Calculated properties

Within B2GP-PLYP-D3(BJ)//ωB97X-D3(BJ), the gas-phase dissociation Ta(NtBu)(OH) → Ta(NtBu) + OH (remark: not checked against measurements) is found to have a bond dissociation energy at 0 K of 5.07 eV. Within PBE0-D3(BJ)//ωB97X-D3(BJ), the removal of NH$_{2}$ from gaseous SnCl(NH$_{2}$) to leave SnCl (remark: not checked against measurements) is found to have a bond dissociation energy at 0 K of 3.17 eV.